Task: estimate the DFT (r2SCAN) result for Sc3SiS2 (space group Cmcm).
Answer: net magnetization 0.00 μB/atom

Task: estimate the r2SCAN+rVV10 result for the KGaSb4 (102) surface (space group Pnma) (remark: perhaps lowered by a distortion).
Answer: γ_surf 0.57 J m-2